DFT results

At the r2SCAN with HSE06 band edges level, substitutional Al on the Zn site in BiZn2VO6 (#2) (2i site, fractional coordinates 0.28, 0.91, 0.59, growth regime where this defect forms most readily) (remark: further charges may be stable) shows an energy of defect formation with the Fermi level at the gap centre of 0.25 eV.
At the HSE06 level, substitutional Cr on the As site in AuAsO4 (#15) shows a (0/-) CTL below the CBM of 0.22 eV.